Calculations on Ho4Zr3O12 in P-1 with r2SCAN yield a density of 7.53 g/cm³ and an energy above competing phases of -36 meV/atom.
Calculations on orthorhombic CaHfO3 in Pnma with r2SCAN yield a net moment of 0.00 μB/atom.
Calculations on Fe2Mo3O12 in Pbcn with harmonic phonons (r²SCAN+U, with PBEsol+U's Born charges) yield a lowest optical phonon at Γ (negative if imaginary) by r2SCAN+U of 17 cm⁻¹, a highest phonon at Γ without the LO shift by r2SCAN+U of 1002 cm⁻¹, a lowest phonon among the waves that double the cell (negative if imaginary) by r2SCAN+U of 20 cm⁻¹, a most imaginary phonon (negative, or 0 if there is none) by r2SCAN+U of 0 cm⁻¹, a top of the phonon spectrum by r2SCAN+U of 1003 cm⁻¹ and a mean phonon frequency by r2SCAN+U of 385 cm⁻¹.
With r2SCAN, we obtain for the (112) surface of Ni2La3B2N3 in I4/mmm, No. 139 (spin-unpolarized) a work function of 2.32 eV.
With Eliashberg theory (on r²SCAN's linear response, with PBEsol's spin-orbit correction), we obtain for Zr5AgSb3 in P63/mcm a Sommerfeld coefficient γ in r2SCAN, with any correction for spin-orbit coupling of 11.79 mJ/(mol K²), a superconducting temperature by anisotropic Eliashberg theory in r2SCAN, with any correction for spin-orbit coupling of 0.0 K, an electron-phonon coupling λ of 0.29, a superconducting temperature by isotropic Eliashberg theory in r2SCAN, with any correction for spin-orbit coupling of 0.0 K, a product of λ and the phonons' mean square energy in r2SCAN, with any correction for spin-orbit coupling of 79 meV² and a logarithmic mean energy of the phonons that couple of 14.4 meV.
With r²SCAN+rVV10, we obtain for Cu2SiSe3 in Cc, No. 9 a net moment of 0.00 μB/atom.
With r2SCAN, we obtain for Pt2Si in I4/mmm a shear modulus of 75 GPa and a Young's modulus of 203 GPa.
With r²SCAN+U, we obtain for the (11-20) surface of TiMnO3 in R3c, No. 161 a surface energy of 1.31 J/m2.